Calculations on Ni substituting for Cu in Cu2Al3 in P-3m1 (1 in 12) with v2-sregTM yield a density of states within about 0.4 eV of the Fermi level of 0.254 states/eV per atom.